When ordered ZnS0.5Se0.5 [P-4m2] (uniaxially strained by +1.2% along [001]) is calculated with PBE (remark: without LO-TO splitting), the highest Γ-point phonon frequency is 269 cm⁻¹. We ran EAM (force field) on PtAg5 [P-3m1] and found that its min. optical phonon freq. at Γ (imag. as negative) is 32.63 cm⁻¹.